[PBEsol] tetragonal dimolybdenum nitride (space group I41/amd), silicon atoms randomly occupying molybdenum lattice sites, Mo-site fraction 18%, overall site fraction 12.0/100 (remark: the perfect host distorts too; even the perfect host changes shape in PBEsol, so it may not keep this structure; a cell changed shape, which a film might not allow): density of states at the Fermi level = 0.50 states/(eV atom)
[LDA on PBEsol geometries] RhAl (space group Pm-3m), randomly placed Al atoms on Rh sites, 2.8 per 100 lattice sites, or 6% of the Rh sites: density of states at the Fermi level = 0.35 states/(eV atom)
[r2SCAN on PBEsol geometries] tetragonal titanium trialuminide (space group I4/mmm), aluminum atoms randomly occupying titanium lattice sites, DO22 structure, 12.0 defects/100 lattice sites = 48% of Ti positions (remark: a cell changed shape, which a film might not allow): density of states at the Fermi level = 0.41 states/(eV atom)
[r2SCAN] TaN (space group P-6m2), free-standing 0.76 nm thick (10-10) film, 6 atomic layers, unlike faces with the top one Ta-terminated: density of states at the Fermi level = 0.309 states/(eV atom)
[r2SCAN] RuAl (space group Pm-3m), free-standing 1.05 nm thick (110) film, 5 atomic layers, with 7.9 H atoms/nm² adsorbed in an ordered layer on the top face (remark: magnetic here, unlike the bulk, perhaps spuriously; functionals differ widely on its moments): density of states at the Fermi level (per atom of the conductor) = 0.806 states/(eV atom)
[PBEsol on rescaled r2SCAN geometries] cubic nickel monoaluminide (space group Pm-3m), self-supporting film (orientation (100), thickness 1.29 nm), ordered array of 6.1 fluorine adatoms per nm² on the upper face of 9 atomic layers ending in aluminum on both sides: density of states at the Fermi level (per atom of the conductor) = 0.493 states/(eV atom)
[PBEsol] cubic molybdenum (space group Im-3m), phosphorus atoms randomly occupying molybdenum lattice sites, 6.0 for every 100 atomic sites of the perfect crystal: density of states at the Fermi level = 0.61 states/(eV atom)
[r2SCAN] TaSi2 (space group P6222), free-standing 0.44 nm thick (0001) film, 2 atomic layers: density of states at the Fermi level = 0.531 states/(eV atom)